Compound & Space group & Method & Largest magnitude of the magnetisation integrated over one Mo-centred atomic sphere [μ_B] \\
\hline
MoZrCa$_2$O$_6$ & P$\bar{1}$, #2 & HSE06 & 1.06 \\